Task: estimate the DFT-r2SCAN result for Li2AgAsO4 (I-42m).
Answer: energy offset between the first and second valence bands 0.81 eV

Task: estimate the DFT-r2SCAN result for Sr2Ir12Si7 (P-3).
Answer: g(EF) 0.39 per eV per atom